## La<sub>4</sub>S<sub>5</sub>Se [Immm]
r2SCAN and r2SCAN+rVV10 results
high-frequency dielectric constant ε<sub>∞</sub>: 5.94
ε<sub>0</sub> − ε<sub>∞</sub>: 11.8
n: 2.44
optical birefringence: 0.006
sub-bandgap reflectance: 0.175
electronic polarisability: 42.7 Å³ per formula unit

## CH<sub>10</sub>AlFN<sub>2</sub>O<sub>6</sub>P<sub>2</sub> [Cmcm]
hybrid DFT (HSE06) results
high-frequency dielectric constant ε<sub>∞</sub>: 2.30
n: 1.52
optical birefringence: 0.029
sub-bandgap reflectance: 0.042
electronic polarisability: 15.5 Å³ per formula unit

## HgMgS<sub>4</sub>Zn<sub>2</sub> [I-42m]
DFT (r2SCAN) results
high-frequency dielectric constant ε<sub>∞</sub>: 5.52
ε<sub>0</sub> − ε<sub>∞</sub>: 4.37
n: 2.35
optical birefringence: 0.018
sub-bandgap reflectance: 0.162
electronic polarisability: 25.0 Å³ per formula unit

## LaMnO<sub>4</sub> [P2<sub>1</sub>/c]
hybrid DFT (HSE06) results
high-frequency dielectric constant ε<sub>∞</sub>: 4.35
n: 2.09
optical birefringence: 0.170
sub-bandgap reflectance: 0.124
electronic polarisability: 10.3 Å³ per formula unit

## Mg<sub>5</sub>MnS<sub>6</sub> [C2/m]
hybrid DFT (HSE06) results
high-frequency dielectric constant ε<sub>∞</sub>: 5.24
n: 2.29
optical birefringence: 0.002
sub-bandgap reflectance: 0.154
electronic polarisability: 29.5 Å³ per formula unit

## Na<sub>4</sub>NpO<sub>4</sub>(OH)<sub>3</sub>·2H<sub>2</sub>O [P-1]
DFT (r2SCAN) results
high-frequency dielectric constant ε<sub>∞</sub>: 2.55
ε<sub>0</sub> − ε<sub>∞</sub>: 3.04
n: 1.60
optical birefringence: 0.050
sub-bandgap reflectance: 0.053
electronic polarisability: 18.7 Å³ per formula unit

## F<sub>3</sub>La [P6<sub>3</sub>cm]
DFT (r2SCAN) results
remark: has imaginary modes
high-frequency dielectric constant ε<sub>∞</sub>: 2.76
ε<sub>0</sub> − ε<sub>∞</sub>: 12.2
n: 1.66
optical birefringence: 0.004
sub-bandgap reflectance: 0.062
electronic polarisability: 4.83 Å³ per formula unit
experimental value: F3La (P-3c1): refractive index = 1.615 (single crystal, at 442 nm, 300 K)

## Ruddlesden-Popper F<sub>7</sub>K<sub>3</sub>Ni<sub>2</sub>
hybrid DFT (HSE06) results
high-frequency dielectric constant ε<sub>∞</sub>: 2.17
n: 1.47
optical birefringence: 0.010
sub-bandgap reflectance: 0.037
electronic polarisability: 11.4 Å³ per formula unit

## Ba<sub>3</sub>Mn<sub>2</sub>O<sub>9</sub>Ta [C2/m]
r2SCAN+U and HSE06 results
remark: has imaginary modes
high-frequency dielectric constant ε<sub>∞</sub>: 7.22
n: 2.69
optical birefringence: 0.873
sub-bandgap reflectance: 0.209
electronic polarisability: 31.1 Å³ per formula unit
ω<sub>LO</sub>,max: 717 cm^-1

## NaCaMn2(HPO4)2(PO4) [C2/c]
hybrid DFT (HSE06) results
high-frequency dielectric constant ε<sub>∞</sub>: 2.67
n: 1.63
optical birefringence: 0.041
sub-bandgap reflectance: 0.058
electronic polarisability: 20.2 Å³ per formula unit

## Sr3WO6 [R-3]
DFT (r2SCAN) results
high-frequency dielectric constant ε<sub>∞</sub>: 3.62
ε<sub>0</sub> − ε<sub>∞</sub>: 9.33
n: 1.90
optical birefringence: 0.038
sub-bandgap reflectance: 0.097
electronic polarisability: 17.8 Å³ per formula unit

## Sr2ZnSbP [Cmc21]
hybrid DFT (HSE06) results
high-frequency dielectric constant ε<sub>∞</sub>: 8.34
n: 2.89
optical birefringence: 0.279
sub-bandgap reflectance: 0.236
electronic polarisability: 24.4 Å³ per formula unit